Simulation summary

## α-quartz SiO2 (space group P3221), F on O's site next to Hf on Si's site, net spin 1 μB at charge 0 and 0 μB at charge -1, in a metastable form at charge -1
HSE06 results
remark: it has rearranged away from the named sites; one charge is never the lowest (negative U); one vibration describes it poorly; such barriers missed their lab check, and real ones can be far lower
classical barrier for electron capture at charge state 0 (configuration-coordinate diagram): 0.20 eV
electron capture barrier from Marcus theory (initial charge state 0): 0.20 eV
hole capture barrier Eb (classical, CCD, initial charge state q = -1): 1.99 eV
Marcus barrier for hole capture in charge state -1: 0.93 eV

## Al4Sb3As (space group P-43m), Cl on Sb's site, an ordered alloy, in the growth that favours it most, with chemical potentials relative to the elements of -2.47 eV for Cl and -0.48 eV for Sb
r2SCAN+rVV10 with HSE06 band edges results
remark: not checked against measurements
formation energy E_f of the defect with charge +2 for a Fermi level at the top of the valence band: 1.01 eV
formation energy E_f of the defect with charge +1 for a Fermi level at the top of the valence band: 1.91 eV
formation energy E_f of the defect with charge 0 for a Fermi level at the top of the valence band: 2.40 eV
formation energy E_f of the defect with charge -2 for a Fermi level at the top of the valence band: 6.01 eV
E_form (EF at midgap): 2.40 eV

## amorphous indium zinc oxide with an atomic In:Zn ratio of 1:5, O atom (bonded to 1 In and 3 Zn; 3.29 Å from the defect) at an O vacancy (charge 0; the missing O was bonded to 1 In and 3 Zn; nearest metals Zn at 1.7 Å, Zn at 1.7 Å, Zn at 1.7 Å, In at 2.5 Å and In at 3.4 Å)
r2SCAN results
remark: not checked against measurements; a learned potential made the glass; with the core hole its sign may differ
O 1s binding energy shift in the initial-state approximation, relative to the O mean in the pristine film: -0.21 eV
O 1s binding energy shift without final-state effects, relative to the same atom in the absence of the defect: 0.06 eV

## amorphous indium zinc oxide with an atomic In:Zn ratio of 5:1, In atom (bonded to 5 O; to 6 O without the defect; 2.27 Å from the defect) at an O vacancy (charge +2; the missing O was bonded to 3 In; nearest metals In at 2.3 Å, In at 2.5 Å, In at 3.0 Å, In at 3.6 Å and In at 3.7 Å)
HSE06 on r2SCAN geometries results
remark: such values missed their lab check, which had only other elements; a learned potential made the glass; includes a lasting rearrangement of the glass
¹¹⁵In quadrupolar coupling constant C_Q: 309 MHz

## GaF3(01-12) at its fivefold site, reaction Ga* + 3 F* + 2 HBr(g) → Ga vacancy + GaFBr2(g) + 2 HF(g) at a top Ga atom (originally bonded to 5 F), 2.01 nm² cell
RPBE//r2SCAN+rVV10 results
remark: r2SCAN+rVV10 missed its lab check on which materials etch
overall reaction energy, normalized per atom removed: 1.23 eV

## HfO2 (space group Pca21), W on Hf's site, charge 0, spin 1, about C1 symmetry, nucleus: Hf with 7 O at 2.04 to 2.24 Å, 3.43 Å from the atom with the most spin
r2SCAN on HSE06 geometries results
remark: the electron may be partly the host's own
local spin population from Voronoi analysis: 0.005 electrons

## regular arsenic-arsenic bond near the interface of Al₂O₃ with the arsenic-terminated (001) face of GaAs, 1.5 Å into the GaAs from interface 2, the lower As-terminated (001) face of GaAs against Al2O3, total charge +1, reaction: among the atoms of As-H-As, a step that breaks As-H, As-As and O-Al and forms As-As, As-Al and O-H
r2SCAN + harmonic transition-state theory results
remark: one path at one site in one model; a more direct path may be much lower; an end point may not be fully relaxed; more than one step, with one saddle converged; the products have a lower arrangement; only H's modes are counted; no tunnelling; not checked against measurements
KIE (kH/kD) of the reverse reaction at 125 °C: 4.4
KIE (kH/kD) of the reverse reaction at 400 °C: 2.5

## clean (101)-oriented anatase-type TiO₂ surface, surface Ti atom (bonded to 5 O, and to Cl of the adsorbate; 0.7 Å below the adsorbate-free surface's top heavy atom; one of 2 alike) beside intact adsorbed AlCl3, coverage 0.86 per nm²
r2SCAN ΔSCF on r2SCAN+rVV10 geometries results
remark: its lab check passed, but had no case like this; its calibration, in a metal, may not carry over; less sure for a transition metal in a compound
Ti 2p3/2 core-level binding energy (CLBE, from the surface's pre-adsorption vacuum level, aligned to one measured peak): 463.35 eV

## monoclinic (P21/c) HfO2 with Se on 1.56% of the anion sites, stress-free, Hf32O63Se cell
r2SCAN+rVV10 results
average low-frequency dielectric constant at constant strain: 18.1
lowest eigenvalue of the clamped static dielectric tensor: 14.9
intermediate principal static κ at fixed strain: 18.8
maximum principal static dielectric constant, strain-clamped: 20.7

## hydroxylated m-ZrO₂(-111) (4.5 bridging OH nm⁻²), reaction O-H* + (O)2Zr(NEtMe)2* → (O)3Zr(NEtMe)* + HNEtMe (later ligand exchange; following O-H* + Zr(NEtMe)4 → O-Zr(NEtMe)3* + HNEtMe and then O-H* + O-Zr(NEtMe)3* → (O)2Zr(NEtMe)2* + HNEtMe; the grafted Zr is bonded to four O of the surface), 1.33 nm² cell
HSE06-D3(BJ)//r2SCAN+rVV10 results
remark: r2SCAN+rVV10 missed its lab check on barriers; may be largely strain; the path ends above the lowest product, and the step's own rise may be far lower
effective activation barrier E_eff (maximum height of any state above any preceding state, desorption included): 1.75 eV

## Ru (space group P6₃/mmc), Al-F complex (substitutional Al and off-center substitutional F on two Ru sites), 96-site supercell, 3.60 Å apart, on lattice sites 4.27 Å apart, sharing 3 host neighbours, F beside 3 Ru
r2SCAN results
closest F-Ru contact: 2.13 Å
off-center displacement of F: 0.69 Å

## individual Sn atom on the (111) surface of Au
transition-state theory on RPBE with r2SCAN+rVV10's prefactor results
remark: the same calculation in r2SCAN+rVV10 missed its lab check on barriers
k_hop per path along the easiest direction (T = 25 °C): 5.7e+10 s⁻¹